[mBEEF] C2GeSc6Si (space group Fm-3m, no. 225): density of states within about 0.4 eV of the Fermi level = 0.441 states/eV per atom, energy of mixing from Sc3SiC and Sc3GeC in the Pm-3m structure = 0.551 meV/atom
[r²SCAN] As2Cu6O6SSe (space group R3, no. 146): density of states within about 0.4 eV of the Fermi level = 0.382 states/eV per atom
[HSE] rock-salt TiC (space group Fm-3m): density of states within about 0.4 eV of the Fermi level = 0.082 states/eV per atom
[BEEF-vdW] NbS4W (space group P2/m, no. 10): density of states within about 0.4 eV of the Fermi level = 0.480 states/eV per atom, highest zone-centre vibration of the computed cell = 398.5 cm⁻¹
[vdW-DF] LuScTi4Co6 (space group I4/mmm): density of states within about 0.4 eV of the Fermi level = 0.943 states/eV per atom, spin polarisation near the Fermi level = 6.28 %, largest spin moment on one atom = 0.655 μB
[HSE] Au5F8In (space group I-4, no. 82), using the Ag5InF8 cell parameters: density of states within about 0.4 eV of the Fermi level = 0.293 states/eV per atom
[HSEsol] δ-WN (space group P-6m2): density of states within about 0.4 eV of the Fermi level = 0.380 states/eV per atom
[GGA-PBEsol] Nb3W (space group Pm-3n, no. 223): density of states within about 0.4 eV of the Fermi level = 1.189 states/eV per atom, highest zone-centre vibration of the computed cell = 256.9 cm⁻¹, energy of mixing from W and Nb in the Pm-3n structure = -32.63 meV/atom
[WC] MgTi2O4 (space group Fd-3m), +3% biaxial strain in the (110) plane: density of states within about 0.4 eV of the Fermi level = 0.621 states/eV per atom
[HSE] PdSeTe (space group P2_1/c, no. 14): density of states within about 0.4 eV of the Fermi level = 0.403 states/eV per atom
[r²SCAN] AgAu3 (space group Fmmm, no. 69): density of states within about 0.4 eV of the Fermi level = 0.272 states/eV per atom
[HSE] Al2Co2GaIr (space group I4/mmm, no. 139): density of states within about 0.4 eV of the Fermi level = 0.294 states/eV per atom, spin polarisation near the Fermi level = -15.69 %, largest spin moment on one atom = 1.054 μB